Simulation summary

Calculations on ZrS₂ [P6₃mc] (-1.5% (0001) biaxial strain) with r²SCAN+D3(BJ) yield a strain energy per atom of 5.678 meV/atom and an average in-plane normal stress (+ tensile, − compressive) of -2.627 GPa.

Calculations on AlInSb₂ [R3m] (-0.75% (0001) biaxial strain) with r²SCAN yield a strain energy per atom of 1.217 meV/atom and an average in-plane normal stress (+ tensile, − compressive) of -0.823 GPa.

Calculations on Al₂InB₂N₅ [Imm2] (under uniaxial strain of +3% in the [001] direction, other dimensions fixed) with GGA-PBEsol yield a strain energy per atom of 11.05 meV/atom and a longitudinal stress in uniaxial tension (+) or compression (−) of 12.72 GPa.

Calculations on Y₂SrF₈ [C2/m] (uniaxially strained by -1% along [001]) with rev-vdW-DF2 yield a strain energy per atom of 0.569 meV/atom and a longitudinal stress in uniaxial tension (+) or compression (−) of -1.350 GPa.

With r²SCAN+D3(BJ), we obtain for ScLuTe₂BrCl [Pmm2] (+1.5% (001) biaxial strain) a strain energy per atom of 4.302 meV/atom and an average in-plane normal stress (+ tensile, − compressive) of 1.437 GPa.

With MEAM (force field), we obtain for L12 Pd₃Ti (uniaxially strained by +1.5% along [111]) a strain energy per atom of 2.014 meV/atom and a longitudinal stress in uniaxial tension (+) or compression (−) of 2.877 GPa.

With PET-OMAD-S (machine-learned potential), we obtain for CuCsC₂ [P4₂/mmc] (under uniaxial strain of +1.5% in the [110] direction, other dimensions fixed) a strain energy per atom of 1.433 meV/atom and a longitudinal stress in uniaxial tension (+) or compression (−) of 1.145 GPa.

Calculations on Ni₅Ta [P6̄2m] (uniaxially strained by -4.5% along [0001]) with r²SCAN yield a strain energy per atom of 23.36 meV/atom and a longitudinal stress in uniaxial tension (+) or compression (−) of -14.51 GPa.

Calculations on GaAl₃C₂O₂ [Fmm2] (uniaxially strained by -0.8% along [010]) with GGA-PBEsol yield a strain energy per atom of 0.495 meV/atom and a longitudinal stress in uniaxial tension (+) or compression (−) of -1.741 GPa.

Calculations on InCd₂CuSe₄ [Cm] (+1% (010) biaxial strain) with r²SCAN yield a strain energy per atom of 1.407 meV/atom and an average in-plane normal stress (+ tensile, − compressive) of 0.839 GPa.

With r²SCAN+rVV10, we obtain for LiSb₃O₄Cl₂ [Amm2] (+2% (100) biaxial strain) a strain energy per atom of 5.915 meV/atom and an average in-plane normal stress (+ tensile, − compressive) of 2.789 GPa.

With PBEsol+D3(BJ), we obtain for AuAgSr₂O₄ [C2/m] (+1% (100) biaxial strain) a strain energy per atom of 1.027 meV/atom and an average in-plane normal stress (+ tensile, − compressive) of 1.333 GPa.

Calculations on YP₅ [P2₁/m] (uniaxially strained by +0.8% along [010]) with r²SCAN+D3(BJ)-ATM yield a strain energy per atom of 0.646 meV/atom and a longitudinal stress in uniaxial tension (+) or compression (−) of 1.289 GPa.

With GGA-PBEsol, we obtain for AgCsPo [P4/nmm] ((001) in-plane biaxial strain of +3%, no out-of-plane cell relaxation) a strain energy per atom of 7.865 meV/atom and an average in-plane normal stress (+ tensile, − compressive) of 1.109 GPa.

With BLYP, we obtain for Ga₂Se₂Te [I4₁md] ((100) in-plane biaxial strain of +4.5%, no out-of-plane cell relaxation) a strain energy per atom of 16.91 meV/atom and an average in-plane normal stress (+ tensile, − compressive) of 1.756 GPa.

With rVV10, we obtain for CdI2-type SiS₂ ((0001) in-plane biaxial strain of +3%, no out-of-plane cell relaxation) a strain energy per atom of 22.26 meV/atom and an average in-plane normal stress (+ tensile, − compressive) of 5.939 GPa.